Simulation summary

Ba2GaSbS5 [Pnma] / r2SCAN+rVV10 / highest lattice vibrational frequency: 398 cm-1 / highest LO phonon frequency at Γ: 398 cm-1 / ⟨ωph⟩: 173 cm-1 / Debye temperature from the mean phonon frequency: 332 K / maximum phonon gap: 19 cm-1 / zero-point energy: 32.1 meV/atom
Ho3Ag4Sn4 [Immm, No. 71] / r2SCAN (remark: has imaginary modes) / highest lattice vibrational frequency: 194 cm-1
Sr3V2O3S4 [P63] / r2SCAN (remark: may be too low, without LO-TO splitting) / highest lattice vibrational frequency: 858 cm-1
InSbO4 [Cmmm] / r2SCAN / highest lattice vibrational frequency: 811 cm-1 / highest LO phonon frequency at Γ: 811 cm-1 / ⟨ωph⟩: 377 cm-1 / Debye temperature from the mean phonon frequency: 723 K / maximum phonon gap: 0 cm-1 / zero-point energy: 70.1 meV/atom
NbGe [P2_13, No. 198] / r2SCAN / highest lattice vibrational frequency: 289 cm-1 / ⟨ωph⟩: 177 cm-1 / Debye temperature from the mean phonon frequency: 339 K / maximum phonon gap: 0 cm-1 / zero-point energy: 32.9 meV/atom / isochoric specific heat capacity (298 K): 0.282 J/(g K)
WRh3 [P6_3/mmc, No. 194] / r2SCAN / highest lattice vibrational frequency: 262 cm-1 / ⟨ωph⟩: 173 cm-1 / Debye temperature from the mean phonon frequency: 332 K / maximum phonon gap: 0 cm-1 / zero-point energy: 32.2 meV/atom / isochoric specific heat capacity (298 K): 0.190 J/(g K)
CuScS2 [Pnma, No. 62] / r2SCAN / highest lattice vibrational frequency: 397 cm-1 / highest LO phonon frequency at Γ: 397 cm-1 / ⟨ωph⟩: 205 cm-1 / Debye temperature from the mean phonon frequency: 393 K / maximum phonon gap: 0 cm-1 / zero-point energy: 38.1 meV/atom
BiGa2Al(BO3)4 [C2] / r2SCAN / highest lattice vibrational frequency: 1441 cm-1 / highest LO phonon frequency at Γ: 1441 cm-1 / ⟨ωph⟩: 544 cm-1 / Debye temperature from the mean phonon frequency: 1044 K / maximum phonon gap: 180 cm-1 / zero-point energy: 101.2 meV/atom
SmF3 [Pnma] / r2SCAN / highest lattice vibrational frequency: 496 cm-1 / ⟨ωph⟩: 258 cm-1 / Debye temperature from the mean phonon frequency: 494 K / maximum phonon gap: 0 cm-1 / zero-point energy: 47.9 meV/atom / isochoric specific heat capacity (298 K): 0.417 J/(g K)
LiMgAlH6 [P321, No. 150] / r2SCAN / highest lattice vibrational frequency: 1720 cm-1 / ⟨ωph⟩: 817 cm-1 / Debye temperature from the mean phonon frequency: 1567 K / maximum phonon gap: 113 cm-1 / zero-point energy: 151.9 meV/atom / isochoric specific heat capacity (298 K): 1.50 J/(g K)
Cu2CdGeS4 [I-42m] / r2SCAN / highest lattice vibrational frequency: 393 cm-1 / highest LO phonon frequency at Γ: 388 cm-1 / ⟨ωph⟩: 200 cm-1 / Debye temperature from the mean phonon frequency: 383 K / maximum phonon gap: 75 cm-1 / zero-point energy: 37.2 meV/atom
Hf3SnO8 [P2, No. 3] / r2SCAN / highest lattice vibrational frequency: 774 cm-1 / ⟨ωph⟩: 361 cm-1 / Debye temperature from the mean phonon frequency: 693 K / maximum phonon gap: 0 cm-1 / zero-point energy: 67.2 meV/atom / isochoric specific heat capacity (298 K): 0.291 J/(g K)
Ca3Ga2Ge3O12 [Ia-3d, No. 230] / r2SCAN / highest lattice vibrational frequency: 828 cm-1 / ⟨ωph⟩: 385 cm-1 / Debye temperature from the mean phonon frequency: 739 K / maximum phonon gap: 119 cm-1 / zero-point energy: 71.6 meV/atom / isochoric specific heat capacity (298 K): 0.553 J/(g K); vs measured: Debye temperature = 565 K (garnet, single crystal, from elastic constants, from measured elastic constants, Brillouin scattering)
SrAu3Ge [P4/nmm] / r2SCAN / highest lattice vibrational frequency: 228 cm-1 / ⟨ωph⟩: 93 cm-1 / Debye temperature from the mean phonon frequency: 179 K / maximum phonon gap: 24 cm-1 / zero-point energy: 17.3 meV/atom / isochoric specific heat capacity (298 K): 0.162 J/(g K)
Ca2Nb2O7 [C2/m] / r2SCAN / highest lattice vibrational frequency: 931 cm-1 / highest LO phonon frequency at Γ: 929 cm-1 / ⟨ωph⟩: 358 cm-1 / Debye temperature from the mean phonon frequency: 687 K / maximum phonon gap: 148 cm-1 / zero-point energy: 66.6 meV/atom
HgF2 [Fm-3m, No. 225] / r2SCAN / highest lattice vibrational frequency: 374 cm-1 / highest LO phonon frequency at Γ: 339 cm-1 / ⟨ωph⟩: 184 cm-1 / Debye temperature from the mean phonon frequency: 353 K / maximum phonon gap: 7 cm-1 / zero-point energy: 34.3 meV/atom